Simulation summary

crystal	case	method	remark	result
reaction Al(acac)(CH3)2* → Al(acac)(CH3)* + CH3* on Al/Rh-terminated RhAl(110)	acac: acetylacetonate	rev-vdW-DF2	the saddle has no imaginary mode on a rigid slab; an earlier saddle may be higher	d(Al–C) at the transition state for the bond being cleaved 2.92 Å; net adsorbate charge at the transition state from Bader analysis -1.01 e; ZPE correction to E$_{a}$,fwd -0.02 eV
reaction Al(Cp)* → Al* + (Cp)* on Al/Co-terminated CoAl(110)	-	rev-vdW-DF2	-	d(Al–C) at the transition state for the bond being cleaved 2.56 Å; modulus of the imaginary harmonic frequency of the transition structure on a rigid slab 71 1/cm; net adsorbate charge at the transition state from Bader analysis 0.43 e; ZPE correction to E$_{a}$,fwd -0.09 eV
Al(C5H5)(N(CH$_{3}$)$_{2}$)2* decomposition to Al(N(CH$_{3}$)$_{2}$)2* and C5H5* on the Al/Ir-terminated IrAl(110) slab	-	rev-vdW-DF2	the barrier may be too low, as DFT didn't follow the whole path	d(Al–C) at the transition state for the bond being cleaved 2.73 Å; modulus of the imaginary harmonic frequency of the transition structure on a rigid slab 144 1/cm; net adsorbate charge at the transition state from Bader analysis 0.26 e; ZPE correction to E$_{a}$,fwd -0.02 eV
reaction Ti(N(CH3)2)2Cl* + AlH(CH3)2Cl* → Ti(N(CH3)2)2(CH3)Cl* + AlH(CH3)Cl* on Al-terminated γ-TiAl(110)	-	rev-vdW-DF2	a lower path, on which other bonds change too, may exist; the barrier may be far too high, as the path may not begin at the reactant's lowest pose	d(Al–C) at the transition state for the bond being cleaved 2.85 Å; length of the forming Ti-C bond in the transition state 2.23 Å; modulus of the imaginary harmonic frequency of the transition structure on a rigid slab 173 1/cm; net adsorbate charge at the transition state from Bader analysis -1.51 e; ZPE correction to E$_{a}$,fwd 0.06 eV
the reaction Al(CH3CH(CH2)CH3)* → Al* + CH3CH(CH2)CH3* on Al-terminated θ-CuAl2(001)	-	rev-vdW-DF2	the saddle has no imaginary mode on a rigid slab	d(Al–C) at the transition state for the bond being cleaved 2.35 Å; net adsorbate charge at the transition state from Bader analysis -0.34 e; ZPE correction to E$_{a}$,fwd -0.03 eV
Al(CH$_{3}$)$_{3}$* → Al(CH$_{3}$)$_{2}$* + CH$_{3}$* on Mo(110) precovered with 5.3 Br atoms/nm²	in-plane cell area 1.12 nm²	rev-vdW-DF2	the layer rearranges into a higher form than its reference, and a lower one may exist	d(Al–C) at the transition state for the bond being cleaved 3.01 Å; modulus of the imaginary harmonic frequency of the transition structure on a rigid slab 230 1/cm; net adsorbate charge at the transition state from Bader analysis -0.15 e; ZPE correction to E$_{a}$,fwd -0.02 eV
surface step Al(C$_{2}$H$_{5}$)* + H* → Al* + C$_{2}$H$_{6}$* on an Al$_{3}$Sc(111) surface terminated by both Al and Sc	-	rev-vdW-DF2	-	d(Al–C) at the transition state for the bond being cleaved 2.21 Å; length of the forming C-H bond in the transition state 1.53 Å; modulus of the imaginary harmonic frequency of the transition structure on a rigid slab 1321 1/cm; ZPE correction to E$_{a}$,fwd -0.05 eV
reaction Al(acac)(CH3)2* → Al(acac)(CH3)* + CH3* on Rh(111)	acac: acetylacetonate	rev-vdW-DF2	-	d(Al–C) at the transition state for the bond being cleaved 2.85 Å; modulus of the imaginary harmonic frequency of the transition structure on a rigid slab 114 1/cm; net adsorbate charge at the transition state from Bader analysis 0.02 e; ZPE correction to E$_{a}$,fwd -0.03 eV
reaction Al(EtCp)Cl2* → AlCl2* + (EtCp)* on Al-terminated RuAl(100)	-	rev-vdW-DF2	-	d(Al–C) at the transition state for the bond being cleaved 2.85 Å; modulus of the imaginary harmonic frequency of the transition structure on a rigid slab 68 1/cm; net adsorbate charge at the transition state from Bader analysis -0.77 e; ZPE correction to E$_{a}$,fwd 0.03 eV
the reaction Al(C2H5)(dmap)* → Al(dmap)* + C2H5* on Al/Ni-terminated NiAl(110)	dmap: 1-dimethylamino-2-propoxide	rev-vdW-DF2	-	d(Al–C) at the transition state for the bond being cleaved 2.68 Å; modulus of the imaginary harmonic frequency of the transition structure on a rigid slab 100 1/cm; net adsorbate charge at the transition state from Bader analysis 0.16 e; ZPE correction to E$_{a}$,fwd -0.04 eV
fragmentation of adsorbed Al(CH$_{3}$)$_{2}$Cl$_{2}$ into Al(CH$_{3}$)Cl$_{2}$ and CH$_{3}$ adspecies on Al-terminated Al$_{3}$Ti(110)	-	rev-vdW-DF2	-	d(Al–C) at the transition state for the bond being cleaved 3.68 Å; modulus of the imaginary harmonic frequency of the transition structure on a rigid slab 27 1/cm; net adsorbate charge at the transition state from Bader analysis -0.78 e; ZPE correction to E$_{a}$,fwd -0.02 eV
reaction Al(CH3CH(CH2)CH3)(Cp)* → Al(Cp)* + CH3CH(CH2)CH3* on Al-terminated Al3Ta(110)	-	rev-vdW-DF2	an earlier saddle may be higher	d(Al–C) at the transition state for the bond being cleaved 3.72 Å; modulus of the imaginary harmonic frequency of the transition structure on a rigid slab 130 1/cm; ZPE correction to E$_{a}$,fwd -0.05 eV